First-principles data

Formula  Symmetry  Functional  Result
HfTiSn  P63/mmc  r²SCAN  rms Fermi velocity 3.11 10⁵ m/s
intermetallic TaNi3  #59  r²SCAN  rms Fermi velocity 3.17 10⁵ m/s
yttrium tungsten ruthenium boride Y2WRuB4  #31  r²SCAN  rms Fermi velocity 1.65 10⁵ m/s
C40 TaSi2  P6222  r²SCAN  rms Fermi velocity 4.91 10⁵ m/s
NbGeSb  #129  r²SCAN  rms Fermi velocity 3.88 10⁵ m/s; anisotropy ratio of the plasma frequency (max/min) 1.11
Fe3Ge  Fm-3m  r²SCAN  rms Fermi velocity 5.01 10⁵ m/s; majority-minus-minority spin difference in the squared Drude plasma frequency Δ(ω_p²) 26.3 eV²
yttrium magnesium silicide Y2MgSi2  #127  r²SCAN  rms Fermi velocity 4.69 10⁵ m/s
yttrium scandium germanide YSc3Ge4  #25  r²SCAN  rms Fermi velocity 4.96 10⁵ m/s; anisotropy ratio of the plasma frequency (max/min) 2.84
SrMgGa  P4/nmm  r²SCAN  rms Fermi velocity 5.48 10⁵ m/s; intermediate-to-minimum plasma frequency ratio 2.5
zirconium aluminum nitride Zr3AlN  #63  r²SCAN  rms Fermi velocity 4.23 10⁵ m/s
tantalum tungsten telluride TaWTe  #129  r²SCAN  rms Fermi velocity 4.82 10⁵ m/s; difference between the maximum and minimum plasma frequencies (r2SCAN) 2.93 eV
Pd3Pb  Pm-3m  r²SCAN  rms Fermi velocity 3.54 10⁵ m/s; intermediate-to-minimum plasma frequency ratio 1.0
iron nickel hydride FeNi3H  #221  r²SCAN  rms Fermi velocity 4.53 10⁵ m/s; majority-minus-minority spin difference in the squared Drude plasma frequency Δ(ω_p²) 10.5 eV²
TiNb2O3  P4/mmm  r²SCAN  rms Fermi velocity 5.29 10⁵ m/s
intermetallic Nb11Pt5  #121  r²SCAN  rms Fermi velocity 1.71 10⁵ m/s
MgZr3Fe8  P-4m2  r²SCAN  rms Fermi velocity 3.31 10⁵ m/s; majority-minus-minority spin difference in the squared Drude plasma frequency Δ(ω_p²) 4.1 eV²
manganese tin hydride Mn3SnH  #221  r²SCAN  rms Fermi velocity 4.07 10⁵ m/s
intermetallic In5Sn3  #63  r²SCAN  rms Fermi velocity 8.05 10⁵ m/s; intermediate-to-minimum plasma frequency ratio 3.3
intermetallic Pt2MnAl  #225  r²SCAN  rms Fermi velocity 7.09 10⁵ m/s
intermetallic ReBe12  #139  r²SCAN  rms Fermi velocity 6.23 10⁵ m/s; anisotropy ratio of the plasma frequency (max/min) 1.14
Ta2Nb3S2  I4/mmm  r²SCAN  rms Fermi velocity 4.45 10⁵ m/s; anisotropy ratio of the plasma frequency (max/min) 1.72
intermetallic YRuGa3  #221  r²SCAN  rms Fermi velocity 4.80 10⁵ m/s
La2CuGe6  Amm2  r²SCAN  rms Fermi velocity 6.24 10⁵ m/s; intermediate-to-minimum plasma frequency ratio 1.7
TaTeSe  C2/m  r²SCAN  rms Fermi velocity 3.50 10⁵ m/s; mean in-plane plasma energy ħω_p from r²SCAN 2.96 eV
NbFeP  Pnma  r²SCAN  rms Fermi velocity 2.51 10⁵ m/s
magnesium ruthenium boride MgRuB2  #62  r²SCAN  rms Fermi velocity 3.17 10⁵ m/s
bismuth nickel selenide Bi4Ni3Se3  #166  r²SCAN  rms Fermi velocity 4.44 10⁵ m/s; intermediate-to-minimum plasma frequency ratio 1.2
intermetallic Y5Ac4Rh3Au3  #146  r²SCAN  rms Fermi velocity 1.64 10⁵ m/s
cesium lutetium zinc germanide Cs2Lu3Zn5Ge5  #156  r²SCAN  rms Fermi velocity 5.04 10⁵ m/s; intermediate-to-minimum plasma frequency ratio 2.8
manganese gallium nitride Mn3GaN  #221  r²SCAN  rms Fermi velocity 4.29 10⁵ m/s; majority-minus-minority spin difference in the squared Drude plasma frequency Δ(ω_p²) 3.3 eV²
epsilon-TiO  -  r²SCAN  rms Fermi velocity 4.04 10⁵ m/s
intermetallic CaMn2Pt3  #191  r²SCAN  rms Fermi velocity 4.63 10⁵ m/s; majority-minus-minority spin difference in the squared Drude plasma frequency Δ(ω_p²) 0.0 eV²